At the rMGGAC level, KLiSO<sub>4</sub> (F-43m) (remark: doubtful) shows a m<sub>h</sub>* (harmonic average over directions) of 2.705 m0.

At the TASK level, Hg<sub>2</sub>MoWO<sub>8</sub> (C2) shows a m<sub>h</sub>* (harmonic average over directions) of 2.454 m0.

According to LMBJ, ZrAuGa (F-43m) has a m<sub>h</sub>* (harmonic average over directions) of 0.292 m0.

At the AK13 level, MgSbS2I (C2/m) shows a m<sub>h</sub>* (harmonic average over directions) of 0.992 m0.

At the N12 level, Cu<sub>2</sub>Ga<sub>2</sub>STe<sub>3</sub> (C2) shows a m<sub>h</sub>* (harmonic average over directions) of 0.225 m0, a Hill shear modulus of 28.17 GPa, a Hill-averaged Young's modulus of 72.63 GPa, a Voigt-Reuss-Hill Poisson ratio ν<sub>VRH</sub> of 0.289 and a polycrystalline longitudinal elastic wave velocity v<sub>l</sub> of 4.064 km s⁻¹.

According to HSE06 hybrid DFT, In<sub>2</sub>GaAlAsSb<sub>3</sub> (Cm) has a m<sub>h</sub>* (harmonic average over directions) of 0.104 m0 and a Ga<sub>3</sub>AlAsSb<sub>3</sub>–In<sub>3</sub>AlAsSb<sub>3</sub> mixing energy (Cm endmembers as reference) of -4.221 meV atom⁻¹.

According to DFT (PBEsol), KNa<sub>2</sub>PO<sub>4</sub> (I-42m) (remark: doubtful) has a m<sub>h</sub>* (harmonic average over directions) of 4.291 m0.

At the DFT (PBEsol) level, YPdAs (F-43m) shows a m<sub>h</sub>* (harmonic average over directions) of 0.103 m0, a Hill shear modulus of 40.18 GPa, a Hill-averaged Young's modulus of 107.1 GPa, a C<sub>11</sub> of 149.5 GPa and a C<sub>12</sub> of 84.82 GPa.